First-principles data

freestanding HfO2 membrane with (110) faces and 8 cation layers, derived from the cubic Fm-3m polymorph, 3 H2O adsorbed on each surface per 36 Å² cell by PBEsol on r2SCAN+rVV10 geometries (remark: not checked against measurements; the film left that phase as it relaxed, and what it became depends on the search) → surface excess energy per unit area relative to the parent crystal and gaseous H2O at 0 K, averaged over both sides -0.825 J m⁻², E_rel w.r.t. monoclinic P21/c bulk and H2O(g) at 0 K -27.9 meV per cation
free-standing (010) slab of polar orthorhombic (Pca21) ZrO2 with 2 cation layers, unpassivated film, lattice optimized in the film plane, pre-relaxation areas, c is the polar axis by r2SCAN+rVV10 (remark: not checked against measurements; the film left that phase as it relaxed, and what it became depends on the search) → surface excess energy per unit area relative to the parent crystal, averaged over both sides 0.979 J m⁻², excess energy over the monoclinic bulk crystal (space group P21/c) 853.6 meV per cation, vacuum-level difference ΔE_vac between the two sides (absolute value) 0.00 eV
a free-standing (100) film of 7 cation layers cut from tetragonal (P42/nmc) Hf0.5Zr0.5O2, indexed on a 3.6 × 3.6 × 5.2 Å cell, Hf and Zr in alternate planes, bare by r2SCAN+rVV10 (remark: not checked against measurements; the film left that phase as it relaxed, and what it became depends on the search) → surface excess energy per unit area relative to the parent crystal, averaged over both sides 1.788 J m⁻², excess energy over the monoclinic bulk crystal (space group P21/c) 686.0 meV per cation, vacuum-level difference ΔE_vac between the two sides (absolute value) 0.00 eV